## PbBi12O20 (I23)
r2SCAN meta-GGA results
density: 9.24 g/cm³
energy above competing phases: 7 meV/atom
cohesive energy: 3.89 eV/atom

## Ga2RuCe (Cmcm, no. 63)
r2SCAN meta-GGA results
magnetic moment: 0.00 μB/atom

## MgNi7Sn8B16O48 (R-3, no. 148)
r2SCAN+U results
density: 5.09 g/cm³
energy above competing phases: 0 meV/atom

## IrMo24Si7 (Im-3, no. 204)
r2SCAN meta-GGA results
bulk modulus: 269 GPa

## AuPtAsS2 (Cmc2_1, no. 36), (130) facet
r2SCAN meta-GGA results
work function: 5.57 eV

## Nb2Te3 (C2/m), interstitial C
r2SCAN+rVV10 results
binding energy of one added C atom: -2.03 eV
volume that one added C atom takes up: 15.6 Å³
change of the cell's net moment with one C atom added: 0.00 μB

## Y2SbSe (Pmmn, no. 59)
r2SCAN meta-GGA results
shear modulus: 43 GPa
Young's modulus: 108 GPa

## SnSr4O6 (R-3c, no. 167)
r2SCAN meta-GGA results
shear modulus: 53 GPa
Young's modulus: 134 GPa

## Pt3NbTa2 (Pmma, no. 51), (001) facet
r2SCAN meta-GGA results
surface energy: 2.46 J/m2

## Ti6Ba2O13 (C2/m, no. 12)
r2SCAN+U results
volume: 12.8 Å³/atom

## Be2GeSiN4 (Pc, no. 7), (010) facet
r2SCAN meta-GGA results
ionization potential: 5.71 eV

## Bi2TeS2 (R3m, no. 160)
HSE06 hybrid DFT results
calculated band gap: 1.00 eV

## Ir7MgSr24O48 (P-1, no. 2)
r2SCAN meta-GGA results
remark: the magnetic order is undecided
largest atomic moment: 1.15 μB
magnetisation: 0.01 T
lead of parallel spins over the best other order: -8 meV per magnetic atom

## potassium ditellurite (P2_1/c, no. 14)
r2SCAN meta-GGA results
volume: 17.9 Å³/atom

## tetragonal V2MnO4 (I4_1/a, no. 88)
r2SCAN+U results
formation energy: -2.42 eV/atom

## La2SiN3 (Cmce, no. 64), neutral N vacancy defect (Vac_N), N-rich
r2SCAN meta-GGA results
formation energy: 3.59 eV

## KAg23S8F8 (P1)
evGW0 from r2SCAN results
least direct gap by evGW0: 1.45 eV

## Pt11GeS24 (R-3)
rev-vdW-DF2 results
formation energy: -0.41 eV/atom

## NbTi4Ca4NaSi5O25 (P1, no. 1)
r2SCAN+U results
calculated band gap: 3.54 eV

## Zr4YN4 (C2/m, no. 12)
r2SCAN meta-GGA results
bulk modulus: 199 GPa

## GaAcO3 (Pm-3m, no. 221), neutral O vacancy defect (Vac_O), O-rich
r2SCAN meta-GGA results
formation energy: 5.64 eV

## Fe4Hf4Ge7 (I4/mmm, no. 139)
r2SCAN meta-GGA results
shear modulus: 90 GPa
Young's modulus: 223 GPa

## AlTi6C4 (Cmcm, no. 63)
r2SCAN meta-GGA results
density: 4.53 g/cm³
energy above competing phases: 54 meV/atom
cohesive energy: 6.49 eV/atom
states at Fermi level: 0.41 per eV per atom

## zinc-blende ZnS (F-43m, no. 216), (110) facet, slab: large
the study of adsorption in HSE06 (starting from r2SCAN's structures) results
adsorption energy of H by HSE06: 1.83 eV